Simulation summary

CuAl2 (I4/mcm), (101) surface, outer planes as cut: Al/Cu/Al/Al at depths of 0.0/0.3/0.7/1.9 Å, axes: 6.0 × 6.0 × 4.9 Å by optB88-vdW//rev-vdW-DF2 (remark: not checked against measurements) -> surface energy σ 1.14 J m⁻²
(111) TiSi2 surface (Fddd), outer planes as cut: Ti/Si/Si/Si at depths of 0.0/0.3/1.3/1.5 Å, axes: 4.8 × 8.3 × 8.5 Å by r²SCAN+rVV10//rev-vdW-DF2 (remark: not checked against measurements) -> surface energy σ 2.50 J m⁻²
free-standing (100) slab of polar orthorhombic (Pca21) Hf0.5Zr0.5O2 with 6 cation layers, polar axis c, Hf and Zr in alternate planes, with 1 HF taken up on each face per 26 Å² cell by one-shot HSE06 on r²SCAN+rVV10 orbitals and geometries (remark: not checked against measurements) -> surface energy σ (mean of both faces, relative to the crystal and free HF at 0 K) 0.09 J m⁻², relative energy ΔE taking the bulk m-phase (P21/c) and isolated HF at 0 K as zero 89.1 meV per cation, bulk energy of the parent phase with respect to monoclinic P21/c bulk 66.1 meV per cation, E_ads per HF on the clean slab (negative if exothermic) -2.172 eV
free-standing (011) slab of polar orthorhombic (Pca21) HfO2 with 12 cation layers, polar axis c, with 1 × (F⁻ added on the positive face and O replaced by F on the negative face) per 37 Å² cell by LDA on r²SCAN+rVV10 geometries (remark: not checked against measurements) -> surface energy σ (mean of both faces, relative to the crystal and free HF and H2O at 0 K) 1.14 J m⁻², energy measured from bulk monoclinic (P21/c) and reservoirs of free HF and H2O at 0 K 269.5 meV per cation, bulk energy of the parent phase with respect to monoclinic P21/c bulk 48.6 meV per cation, reaction energy per pair of surface charges added to the bare film, consuming HF and releasing H2O (negative = favorable) -5.114 eV, vacuum level difference between the polar faces (positive minus negative) 2.04 eV
a free-standing (100) film of 6 cation layers cut from monoclinic (P21/c) ZrO2, 2×1 cell, bare by LDA on r²SCAN+rVV10 geometries (remark: not checked against measurements) -> surface energy σ (mean of both faces) 1.82 J m⁻², E_rel (reference: bulk monoclinic P21/c) 523.7 meV per cation, magnitude of the vacuum-level step across the film 0.00 eV
free-standing wurtzite (P6_3mc) ZnO(10-10) slab with 6 cation layers, 2×1 cell, with 1 × (O replaced by 2 F) on each face per 34 Å² cell by r²SCAN on r²SCAN+rVV10 geometries (remark: not checked against measurements) -> surface energy σ (mean of both faces, relative to the crystal and free HF and H2O at 0 K) 0.32 J m⁻², energy relative to the bulk wurtzite (P63mc) phase and free HF and H2O at 0 K 56.0 meV per cation, E(products) − E(reactants) per O replaced by 2 F when the clean slab reacts with HF and liberates H2O -1.671 eV, magnitude of the vacuum-level step across the film 0.01 eV
Mo (Im-3m), (12 5 5)-oriented surface, unreconstructed, vicinal to (211) by LDA on rescaled PBEsol geometries (remark: not checked against measurements) -> surface energy σ 3.48 J m⁻²
a free-standing (01-12) film of 8 cation layers cut from α (corundum, R-3c) Al2O3, indexed on a 4.8 × 4.8 × 13.0 Å cell, with 1 HCl taken up on each face per 24 Å² cell by r²SCAN+rVV10 (remark: not checked against measurements) -> surface energy σ (mean of both faces, relative to the crystal and free HCl at 0 K) 0.84 J m⁻², energy above the bulk α polymorph (corundum, R-3c) plus free HCl at 0 K 159.5 meV per cation, E_ads per HCl on the clean slab (negative if exothermic) -2.043 eV
a free-standing (001) film of 7 cation layers cut from α-PbO2-type (Pbcn) TiO2, indexed on a 4.5 × 5.5 × 4.9 Å cell, bare by LDA on r²SCAN+rVV10 geometries (remark: not checked against measurements) -> surface energy σ (mean of both faces) 1.45 J m⁻², magnitude of the vacuum-level step across the film 0.00 eV
(101) Ni2Si surface (Pnma), outer planes as cut: Si/Ni/Ni/Ni at depths of 0.0/0.2/0.3/0.7 Å, axes: 5.0 × 3.7 × 7.0 Å by rev-vdW-DF2 (remark: not checked against measurements) -> surface energy σ (at mid-range chemical potentials) 2.12 J m⁻², surface energy σ (Si-poor limit) 2.23 J m⁻², surface energy σ (Si-rich limit) 2.02 J m⁻²
NiSi (Pnma), (201) surface, outer planes as cut: Si/Si/Ni/Si at depths of 0.0/0.3/0.6/0.8 Å, axes: 5.2 × 3.4 × 5.6 Å by RPBE//rev-vdW-DF2 (remark: not checked against measurements) -> surface energy σ (at mid-range chemical potentials) 1.75 J m⁻²
(111) Rh2Si surface (Pnma), outer planes as cut: Rh/Si/Si/Rh at depths of 0.0/0.6/0.8/0.9 Å, axes: 5.5 × 3.9 × 7.4 Å by r²SCAN+rVV10//rev-vdW-DF2 (remark: not checked against measurements) -> surface energy σ (at mid-range chemical potentials) 2.41 J m⁻²
(103) Al3Zr surface (I4/mmm), outer planes as cut: Al/Al/Al/Al at depths of 0.0/0.4/0.8/1.2 Å, number 2 by rising energy of 2 such terminations, which differ deeper down, axes: 4.0 × 4.0 × 17.3 Å by RPBE//rev-vdW-DF2 (remark: not checked against measurements) -> surface energy σ (at mid-range chemical potentials) 1.41 J m⁻²
(010) PtSi surface (Pnma), axes: 5.7 × 3.6 × 6.0 Å by rev-vdW-DF2 (remark: not checked against measurements) -> surface energy σ 1.63 J m⁻²
(10-11) NbSi2 surface (P6_422), outer planes as cut: Si/Si/Si/NbSi at depths of 0.0/0.1/0.7/1.2 Å by RPBE//rev-vdW-DF2 (remark: not checked against measurements) -> surface energy σ (at mid-range chemical potentials) 1.85 J m⁻²
a free-standing (10-10) film of 7 cation layers cut from α (corundum, R-3c) Ga2O3, indexed on a 5.0 × 5.0 × 13.4 Å cell, bare by LDA on r²SCAN+rVV10 geometries (remark: not checked against measurements) -> surface energy σ (mean of both faces) 1.87 J m⁻², energy relative to the bulk β (C2/m) phase 554.3 meV per cation, energy of the crystal that it was cut from relative to the bulk β (C2/m) phase -6.1 meV per cation, magnitude of the vacuum-level step across the film 0.00 eV
(430) AlRu surface (Pm-3m), unreconstructed, vicinal to (110), lowest-energy edge termination in PBEsol at midway chemical potentials, whose least coordinated atom is Al with 8 neighbours, with 0.5 more Al atoms per period than the crystal and its terraces would have by RPBE on rescaled PBEsol geometries (remark: not checked against measurements) -> surface energy σ (chemical potentials midway between the pure elements' limits) 1.95 J m⁻²
RhSi (Pnma), (101) surface, outer planes as cut: Si/Si/Rh2/Rh2 at depths of 0.0/0.5/0.7/2.4 Å, axes: 5.6 × 3.1 × 6.4 Å by r²SCAN+rVV10//rev-vdW-DF2 (remark: not checked against measurements) -> surface energy σ 2.29 J m⁻²
free-standing (0001) film of 10 cation layers cut from layered hexagonal (P63/mmc) GaN, indexed on a 3.3 × 3.3 × 4.7 Å cell, bare by r²SCAN+rVV10 (remark: not checked against measurements) -> surface energy σ (mean of both faces) 0.64 J m⁻², energy difference ΔE relative to the bulk P63mc wurtzite polymorph 567.4 meV per cation, energy of the crystal that it was cut from relative to the bulk wurtzite (P63mc) phase 491.3 meV per cation, magnitude of the vacuum-level step across the film 0.00 eV
freestanding (110)-oriented film of rocksalt MgO (Fm-3m, 10 cation layers thick), bare by LDA on r²SCAN+rVV10 geometries (remark: not checked against measurements) -> surface energy σ (mean of both faces) 2.55 J m⁻², energy relative to the bulk rock salt (Fm-3m) phase 394.6 meV per cation, magnitude of the vacuum-level step across the film 0.00 eV